Compound  Method  Calculated VBM–CBM gap [eV]  lab value
B1 CsI  DFT-HSE06  4.94  CsI (Pm-3m): band gap 6.2 eV